Computed values

LAK + Boltzmann transport with a constant mean free path predicts that Zr<sub>2</sub>PdH<sub>2</sub> (space group I4/mmm, No. 139) (at the r2SCAN equilibrium geometry) (remark: not checked against measurements) has a transverse orbital magnetoresistance Δρ/ρ (averaged over three axes, with field times mean free path at 100 T nm) of 1.2 %, a transverse orbital magnetoresistance Δρ/ρ (averaged over three axes, with field times mean free path at 1000 T nm) of 38 %, a longitudinal orbital magnetoresistance Δρ/ρ (averaged over three axes, with field times mean free path at 100 T nm) of 0.50 % and a longitudinal orbital magnetoresistance Δρ/ρ (averaged over three axes, with field times mean free path at 1000 T nm) of 12 %.
HSE06 + Boltzmann transport with a constant mean free path gives SrNi<sub>12</sub>B<sub>6</sub> (space group R-3m, No. 166) (at the r2SCAN equilibrium geometry) (remark: not checked against measurements) a transverse orbital magnetoresistance Δρ/ρ (averaged over three axes, with field times mean free path at 100 T nm) of 2.4 %, a transverse orbital magnetoresistance Δρ/ρ (averaged over three axes, with field times mean free path at 1000 T nm) of 46 %, a longitudinal orbital magnetoresistance Δρ/ρ (averaged over three axes, with field times mean free path at 100 T nm) of 1.1 % and a longitudinal orbital magnetoresistance Δρ/ρ (averaged over three axes, with field times mean free path at 1000 T nm) of 20 %.
r2SCAN + SOC + Boltzmann transport with a constant mean free path predicts that Pt2Si3 (space group P63/mmc) (r2SCAN structure) (remark: not checked against measurements) has a transverse orbital magnetoresistance Δρ/ρ (averaged over three axes, with field times mean free path at 100 T nm) of 1.8 %, a transverse orbital magnetoresistance Δρ/ρ (averaged over three axes, with field times mean free path at 1000 T nm) of 52 %, a longitudinal orbital magnetoresistance Δρ/ρ (averaged over three axes, with field times mean free path at 100 T nm) of 0.31 % and a longitudinal orbital magnetoresistance Δρ/ρ (averaged over three axes, with field times mean free path at 1000 T nm) of 7.3 %.
HSE06 + Boltzmann transport with a constant mean free path gives YCd3 (space group Cmcm) (r2SCAN structure, axes c < a < b) (remark: not checked against measurements) a transverse orbital magnetoresistance Δρ/ρ (averaged over three axes, with field times mean free path at 100 T nm) of 2.1 %, a transverse orbital magnetoresistance Δρ/ρ (averaged over three axes, with field times mean free path at 1000 T nm) of 56 %, a longitudinal orbital magnetoresistance Δρ/ρ (averaged over three axes, with field times mean free path at 100 T nm) of 0.90 % and a longitudinal orbital magnetoresistance Δρ/ρ (averaged over three axes, with field times mean free path at 1000 T nm) of 16 %.
LAK + Boltzmann transport with a constant mean free path gives Hf6PtAl2 (space group P-62m) (r2SCAN structure) (remark: not checked against measurements) a transverse orbital magnetoresistance Δρ/ρ (averaged over three axes, with field times mean free path at 100 T nm) of 0.94 %, a transverse orbital magnetoresistance Δρ/ρ (averaged over three axes, with field times mean free path at 1000 T nm) of 33 %, a longitudinal orbital magnetoresistance Δρ/ρ (averaged over three axes, with field times mean free path at 100 T nm) of 0.60 % and a longitudinal orbital magnetoresistance Δρ/ρ (averaged over three axes, with field times mean free path at 1000 T nm) of 21 %.
LAK + Boltzmann transport with a constant mean free path gives Pt<sub>3</sub>Sb (space group I4/mmm, No. 139) (at the r2SCAN equilibrium geometry) (remark: not checked against measurements) a transverse orbital magnetoresistance Δρ/ρ (averaged over three axes, with field times mean free path at 100 T nm) of 0.99 %, a transverse orbital magnetoresistance Δρ/ρ (averaged over three axes, with field times mean free path at 1000 T nm) of 48 %, a longitudinal orbital magnetoresistance Δρ/ρ (averaged over three axes, with field times mean free path at 100 T nm) of 0.20 % and a longitudinal orbital magnetoresistance Δρ/ρ (averaged over three axes, with field times mean free path at 1000 T nm) of 5.0 %.
r2SCAN + SOC + Boltzmann transport with a constant mean free path predicts that CaNiGe (space group P4/nmm, No. 129) (at the r2SCAN equilibrium geometry) (remark: not checked against measurements) has a transverse orbital magnetoresistance Δρ/ρ (averaged over three axes, with field times mean free path at 100 T nm) of 1.2 %, a transverse orbital magnetoresistance Δρ/ρ (averaged over three axes, with field times mean free path at 1000 T nm) of 35 %, a longitudinal orbital magnetoresistance Δρ/ρ (averaged over three axes, with field times mean free path at 100 T nm) of 0.53 % and a longitudinal orbital magnetoresistance Δρ/ρ (averaged over three axes, with field times mean free path at 1000 T nm) of 13 %.
r2SCAN + SOC + Boltzmann transport with a constant mean free path predicts that YAlSi (space group Cmcm) (r2SCAN structure, axes a < c < b) (remark: not checked against measurements) has a transverse orbital magnetoresistance Δρ/ρ (averaged over three axes, with field times mean free path at 100 T nm) of 1.3 %, a transverse orbital magnetoresistance Δρ/ρ (averaged over three axes, with field times mean free path at 1000 T nm) of 39 %, a longitudinal orbital magnetoresistance Δρ/ρ (averaged over three axes, with field times mean free path at 100 T nm) of 0.45 % and a longitudinal orbital magnetoresistance Δρ/ρ (averaged over three axes, with field times mean free path at 1000 T nm) of 15 %.
HSE06 + Boltzmann transport with a constant mean free path predicts that ZrNiH (space group Cmcm) (r2SCAN structure, axes a < c < b) (remark: not checked against measurements) has a transverse orbital magnetoresistance Δρ/ρ (averaged over three axes, with field times mean free path at 100 T nm) of 1.2 %, a transverse orbital magnetoresistance Δρ/ρ (averaged over three axes, with field times mean free path at 1000 T nm) of 31 %, a longitudinal orbital magnetoresistance Δρ/ρ (averaged over three axes, with field times mean free path at 100 T nm) of 0.70 % and a longitudinal orbital magnetoresistance Δρ/ρ (averaged over three axes, with field times mean free path at 1000 T nm) of 13 %.
r2SCAN + Boltzmann transport with a constant mean free path predicts that NiBi<sub>3</sub> (space group Pnma, No. 62) (relaxed using the r2SCAN functional, b the shortest axis and c the longest) (remark: not checked against measurements; without dispersion, so weakly bound layers or chains may lie too far apart) has a transverse orbital magnetoresistance Δρ/ρ (averaged over three axes, with field times mean free path at 100 T nm) of 3.3 %, a transverse orbital magnetoresistance Δρ/ρ (averaged over three axes, with field times mean free path at 1000 T nm) of 76 %, a longitudinal orbital magnetoresistance Δρ/ρ (averaged over three axes, with field times mean free path at 100 T nm) of 1.5 % and a longitudinal orbital magnetoresistance Δρ/ρ (averaged over three axes, with field times mean free path at 1000 T nm) of 24 %.
HSE06 + Boltzmann transport with a constant mean free path predicts that BaAg5 (space group P6/mmm) (r2SCAN structure) (remark: not checked against measurements) has a transverse orbital magnetoresistance Δρ/ρ (averaged over three axes, with field times mean free path at 100 T nm) of 3.9 %, a transverse orbital magnetoresistance Δρ/ρ (averaged over three axes, with field times mean free path at 1000 T nm) of 70 %, a longitudinal orbital magnetoresistance Δρ/ρ (averaged over three axes, with field times mean free path at 100 T nm) of 2.0 % and a longitudinal orbital magnetoresistance Δρ/ρ (averaged over three axes, with field times mean free path at 1000 T nm) of 32 %.
PBEsol + Boltzmann transport with a constant mean free path predicts that ZrRhGa (space group P-62m, No. 189) (at the r2SCAN equilibrium geometry) (remark: not checked against measurements) has a transverse orbital magnetoresistance Δρ/ρ (averaged over three axes, with field times mean free path at 100 T nm) of 1.6 %, a transverse orbital magnetoresistance Δρ/ρ (averaged over three axes, with field times mean free path at 1000 T nm) of 50 %, a longitudinal orbital magnetoresistance Δρ/ρ (averaged over three axes, with field times mean free path at 100 T nm) of 0.58 % and a longitudinal orbital magnetoresistance Δρ/ρ (averaged over three axes, with field times mean free path at 1000 T nm) of 15 %.
PBEsol + Boltzmann transport with a constant mean free path predicts that BaGa2H2 (space group P-3m1) (r2SCAN structure) (remark: not checked against measurements) has a transverse orbital magnetoresistance Δρ/ρ (averaged over three axes, with field times mean free path at 100 T nm) of 2.4 %, a transverse orbital magnetoresistance Δρ/ρ (averaged over three axes, with field times mean free path at 1000 T nm) of 110 %, a longitudinal orbital magnetoresistance Δρ/ρ (averaged over three axes, with field times mean free path at 100 T nm) of 0.63 % and a longitudinal orbital magnetoresistance Δρ/ρ (averaged over three axes, with field times mean free path at 1000 T nm) of 19 %.
r2SCAN + SOC + Boltzmann transport with a constant mean free path gives ordered Na<sub>0.5</sub>Li<sub>2.5</sub>Sn<sub>2</sub> (space group R3m, No. 160) (at the r2SCAN equilibrium geometry) (remark: not checked against measurements) a transverse orbital magnetoresistance Δρ/ρ (averaged over three axes, with field times mean free path at 100 T nm) of 2.4 %, a transverse orbital magnetoresistance Δρ/ρ (averaged over three axes, with field times mean free path at 1000 T nm) of 57 %, a longitudinal orbital magnetoresistance Δρ/ρ (averaged over three axes, with field times mean free path at 100 T nm) of 1.2 % and a longitudinal orbital magnetoresistance Δρ/ρ (averaged over three axes, with field times mean free path at 1000 T nm) of 22 %.
r2SCAN + Boltzmann transport with a constant mean free path gives 6H-CaAlSi (space group P6<sub>3</sub>/mmc, No. 194) (at the r2SCAN equilibrium geometry) (remark: not checked against measurements) a transverse orbital magnetoresistance Δρ/ρ (averaged over three axes, with field times mean free path at 100 T nm) of 1.6 %, a transverse orbital magnetoresistance Δρ/ρ (averaged over three axes, with field times mean free path at 1000 T nm) of 58 %, a longitudinal orbital magnetoresistance Δρ/ρ (averaged over three axes, with field times mean free path at 100 T nm) of 0.36 % and a longitudinal orbital magnetoresistance Δρ/ρ (averaged over three axes, with field times mean free path at 1000 T nm) of 8.3 %.
r2SCAN + Boltzmann transport with a constant mean free path predicts that NbAu<sub>2</sub> (space group P6/mmm, No. 191) (at the r2SCAN equilibrium geometry) (remark: not checked against measurements; the lattice has imaginary phonons at 295 K in one or more functionals) has a transverse orbital magnetoresistance Δρ/ρ (averaged over three axes, with field times mean free path at 100 T nm) of 0.78 %, a transverse orbital magnetoresistance Δρ/ρ (averaged over three axes, with field times mean free path at 1000 T nm) of 33 %, a longitudinal orbital magnetoresistance Δρ/ρ (averaged over three axes, with field times mean free path at 100 T nm) of 0.14 % and a longitudinal orbital magnetoresistance Δρ/ρ (averaged over three axes, with field times mean free path at 1000 T nm) of 2.5 %.
PBEsol + Boltzmann transport with a constant mean free path gives KNb<sub>4</sub>O<sub>5</sub>F (space group P4/mmm, No. 123) (at the r2SCAN equilibrium geometry) (remark: not checked against measurements) a transverse orbital magnetoresistance Δρ/ρ (averaged over three axes, with field times mean free path at 100 T nm) of 0.88 %, a transverse orbital magnetoresistance Δρ/ρ (averaged over three axes, with field times mean free path at 1000 T nm) of 31 %, a longitudinal orbital magnetoresistance Δρ/ρ (averaged over three axes, with field times mean free path at 100 T nm) of 0.12 % and a longitudinal orbital magnetoresistance Δρ/ρ (averaged over three axes, with field times mean free path at 1000 T nm) of 1.6 %.
PBEsol + Boltzmann transport with a constant mean free path gives ScRhGe (space group P-62m, No. 189) (at the r2SCAN equilibrium geometry) (remark: not checked against measurements) a transverse orbital magnetoresistance Δρ/ρ (averaged over three axes, with field times mean free path at 100 T nm) of 2.9 %, a transverse orbital magnetoresistance Δρ/ρ (averaged over three axes, with field times mean free path at 1000 T nm) of 79 %, a longitudinal orbital magnetoresistance Δρ/ρ (averaged over three axes, with field times mean free path at 100 T nm) of 1.7 % and a longitudinal orbital magnetoresistance Δρ/ρ (averaged over three axes, with field times mean free path at 1000 T nm) of 30 %.
PBEsol + Boltzmann transport with a constant mean free path gives Ni<sub>3</sub>In<sub>2</sub>S<sub>2</sub> shandite (at the r2SCAN equilibrium geometry) (remark: not checked against measurements) a transverse orbital magnetoresistance Δρ/ρ (averaged over three axes, with field times mean free path at 100 T nm) of 3.3 %, a transverse orbital magnetoresistance Δρ/ρ (averaged over three axes, with field times mean free path at 1000 T nm) of 67 %, a longitudinal orbital magnetoresistance Δρ/ρ (averaged over three axes, with field times mean free path at 100 T nm) of 2.9 % and a longitudinal orbital magnetoresistance Δρ/ρ (averaged over three axes, with field times mean free path at 1000 T nm) of 47 %.
r2SCAN + SOC + Boltzmann transport with a constant mean free path predicts that CaRh<sub>2</sub>B<sub>2</sub> (space group Fddd, No. 70) (r²SCAN geometry, a < b < c setting) (remark: not checked against measurements) has a transverse orbital magnetoresistance Δρ/ρ (averaged over three axes, with field times mean free path at 100 T nm) of 2.1 %, a transverse orbital magnetoresistance Δρ/ρ (averaged over three axes, with field times mean free path at 1000 T nm) of 70 %, a longitudinal orbital magnetoresistance Δρ/ρ (averaged over three axes, with field times mean free path at 100 T nm) of 0.66 % and a longitudinal orbital magnetoresistance Δρ/ρ (averaged over three axes, with field times mean free path at 1000 T nm) of 15 %.
r2SCAN + SOC + Boltzmann transport with a constant mean free path gives RhSn<sub>2</sub> (space group Cmce, No. 64) (r2SCAN-optimized geometry with lattice parameters b < c < a) (remark: not checked against measurements) a transverse orbital magnetoresistance Δρ/ρ (averaged over three axes, with field times mean free path at 100 T nm) of 4.0 %, a transverse orbital magnetoresistance Δρ/ρ (averaged over three axes, with field times mean free path at 1000 T nm) of 110 %, a longitudinal orbital magnetoresistance Δρ/ρ (averaged over three axes, with field times mean free path at 100 T nm) of 1.9 % and a longitudinal orbital magnetoresistance Δρ/ρ (averaged over three axes, with field times mean free path at 1000 T nm) of 26 %.
PBEsol + Boltzmann transport with a constant mean free path gives Zr3Hg (space group Pm-3n) (r2SCAN structure) (remark: not checked against measurements) a transverse orbital magnetoresistance Δρ/ρ (averaged over three axes, with field times mean free path at 100 T nm) of 2.1 %, a transverse orbital magnetoresistance Δρ/ρ (averaged over three axes, with field times mean free path at 1000 T nm) of 50 %, a longitudinal orbital magnetoresistance Δρ/ρ (averaged over three axes, with field times mean free path at 100 T nm) of 1.1 % and a longitudinal orbital magnetoresistance Δρ/ρ (averaged over three axes, with field times mean free path at 1000 T nm) of 26 %.
r2SCAN + SOC + Boltzmann transport with a constant mean free path gives La2Ru3Ge5 (space group Ibam) (r2SCAN structure, axes c < a < b) (remark: not checked against measurements) a transverse orbital magnetoresistance Δρ/ρ (averaged over three axes, with field times mean free path at 100 T nm) of 6.1 %, a transverse orbital magnetoresistance Δρ/ρ (averaged over three axes, with field times mean free path at 1000 T nm) of 160 %, a longitudinal orbital magnetoresistance Δρ/ρ (averaged over three axes, with field times mean free path at 100 T nm) of 2.4 % and a longitudinal orbital magnetoresistance Δρ/ρ (averaged over three axes, with field times mean free path at 1000 T nm) of 27 %.
r2SCAN + Boltzmann transport with a constant mean free path gives B32 LiIn (at the r2SCAN equilibrium geometry) (remark: not checked against measurements; the lattice has imaginary phonons at 295 K in one or more functionals) a transverse orbital magnetoresistance Δρ/ρ (averaged over three axes, with field times mean free path at 100 T nm) of 4.7 %, a transverse orbital magnetoresistance Δρ/ρ (averaged over three axes, with field times mean free path at 1000 T nm) of 140 %, a longitudinal orbital magnetoresistance Δρ/ρ (averaged over three axes, with field times mean free path at 100 T nm) of 2.7 % and a longitudinal orbital magnetoresistance Δρ/ρ (averaged over three axes, with field times mean free path at 1000 T nm) of 57 %.
PBEsol + Boltzmann transport with a constant mean free path predicts that MoPt<sub>2</sub>Si<sub>3</sub> (space group Pmc2<sub>1</sub>, No. 26) (structure optimized with r2SCAN, axes chosen so that b > c > a) (remark: not checked against measurements) has a transverse orbital magnetoresistance Δρ/ρ (averaged over three axes, with field times mean free path at 100 T nm) of 0.64 %, a transverse orbital magnetoresistance Δρ/ρ (averaged over three axes, with field times mean free path at 1000 T nm) of 31 %, a longitudinal orbital magnetoresistance Δρ/ρ (averaged over three axes, with field times mean free path at 100 T nm) of 0.21 % and a longitudinal orbital magnetoresistance Δρ/ρ (averaged over three axes, with field times mean free path at 1000 T nm) of 7.2 %.
PBEsol + Boltzmann transport with a constant mean free path gives LaMg<sub>2</sub>Pd (space group Cmcm, No. 63) (structure optimized with r2SCAN, axes chosen so that b > c > a) (remark: not checked against measurements) a transverse orbital magnetoresistance Δρ/ρ (averaged over three axes, with field times mean free path at 100 T nm) of 4.0 %, a transverse orbital magnetoresistance Δρ/ρ (averaged over three axes, with field times mean free path at 1000 T nm) of 91 %, a longitudinal orbital magnetoresistance Δρ/ρ (averaged over three axes, with field times mean free path at 100 T nm) of 2.2 % and a longitudinal orbital magnetoresistance Δρ/ρ (averaged over three axes, with field times mean free path at 1000 T nm) of 33 %.
LAK + Boltzmann transport with a constant mean free path predicts that SnMo<sub>6</sub>Se<sub>8</sub> Chevrel phase (at the r2SCAN equilibrium geometry) (remark: not checked against measurements) has a transverse orbital magnetoresistance Δρ/ρ (averaged over three axes, with field times mean free path at 100 T nm) of 2.4 %, a transverse orbital magnetoresistance Δρ/ρ (averaged over three axes, with field times mean free path at 1000 T nm) of 74 %, a longitudinal orbital magnetoresistance Δρ/ρ (averaged over three axes, with field times mean free path at 100 T nm) of 1.0 % and a longitudinal orbital magnetoresistance Δρ/ρ (averaged over three axes, with field times mean free path at 1000 T nm) of 18 %.
HSE06 + Boltzmann transport with a constant mean free path predicts that Li<sub>2</sub>CdSn (space group Fm-3m, No. 225) (at the r2SCAN equilibrium geometry) (remark: not checked against measurements; the lattice has imaginary phonons at 295 K in one or more functionals) has a transverse orbital magnetoresistance Δρ/ρ (averaged over three axes, with field times mean free path at 100 T nm) of 1.5 %, a transverse orbital magnetoresistance Δρ/ρ (averaged over three axes, with field times mean free path at 1000 T nm) of 38 %, a longitudinal orbital magnetoresistance Δρ/ρ (averaged over three axes, with field times mean free path at 100 T nm) of 1.1 % and a longitudinal orbital magnetoresistance Δρ/ρ (averaged over three axes, with field times mean free path at 1000 T nm) of 16 %.
r2SCAN + SOC + Boltzmann transport with a constant mean free path gives KAu4Sn6 (space group Fddd) (r2SCAN structure, axes a < b < c) (remark: not checked against measurements) a transverse orbital magnetoresistance Δρ/ρ (averaged over three axes, with field times mean free path at 100 T nm) of 6.2 %, a transverse orbital magnetoresistance Δρ/ρ (averaged over three axes, with field times mean free path at 1000 T nm) of 120 %, a longitudinal orbital magnetoresistance Δρ/ρ (averaged over three axes, with field times mean free path at 100 T nm) of 3.2 % and a longitudinal orbital magnetoresistance Δρ/ρ (averaged over three axes, with field times mean free path at 1000 T nm) of 34 %.
PBEsol + Boltzmann transport with a constant mean free path predicts that Lu<sub>3</sub>Ir (space group Pnma, No. 62) (r²SCAN geometry, c < a < b setting) (remark: not checked against measurements) has a transverse orbital magnetoresistance Δρ/ρ (averaged over three axes, with field times mean free path at 100 T nm) of 4.7 %, a transverse orbital magnetoresistance Δρ/ρ (averaged over three axes, with field times mean free path at 1000 T nm) of 94 %, a longitudinal orbital magnetoresistance Δρ/ρ (averaged over three axes, with field times mean free path at 100 T nm) of 2.1 % and a longitudinal orbital magnetoresistance Δρ/ρ (averaged over three axes, with field times mean free path at 1000 T nm) of 33 %.
LAK + Boltzmann transport with a constant mean free path predicts that C14 ReBe<sub>2</sub> (at the r2SCAN equilibrium geometry) (remark: not checked against measurements) has a transverse orbital magnetoresistance Δρ/ρ (averaged over three axes, with field times mean free path at 100 T nm) of 1.2 %, a transverse orbital magnetoresistance Δρ/ρ (averaged over three axes, with field times mean free path at 1000 T nm) of 37 %, a longitudinal orbital magnetoresistance Δρ/ρ (averaged over three axes, with field times mean free path at 100 T nm) of 0.61 % and a longitudinal orbital magnetoresistance Δρ/ρ (averaged over three axes, with field times mean free path at 1000 T nm) of 14 %.
LAK + Boltzmann transport with a constant mean free path predicts that mitrofanovite Pt<sub>3</sub>Te<sub>4</sub> (at the r2SCAN equilibrium geometry) (remark: not checked against measurements; without dispersion, so weakly bound layers or chains may lie too far apart) has a transverse orbital magnetoresistance Δρ/ρ (averaged over three axes, with field times mean free path at 100 T nm) of 1.2 %, a transverse orbital magnetoresistance Δρ/ρ (averaged over three axes, with field times mean free path at 1000 T nm) of 43 %, a longitudinal orbital magnetoresistance Δρ/ρ (averaged over three axes, with field times mean free path at 100 T nm) of 1.3 % and a longitudinal orbital magnetoresistance Δρ/ρ (averaged over three axes, with field times mean free path at 1000 T nm) of 45 %.